Calculated properties

Mg₃IrO₆ (magnesium iridium oxide) (R-3, No. 148) was studied in r2SCAN meta-GGA, where its mean Bader basin volume (Mg) equals 4.8 Å³, its mean Bader basin volume (Ir) equals 10.4 Å³ and its mean Bader basin volume (O) equals 13.9 Å³.